Calculations on SrPd2SnP (I4mm) (+2.4% biaxial strain in the (001) plane) with MACE-MPA-0 (machine-learned potential) yield a V/N of 21.5 A^3/atom.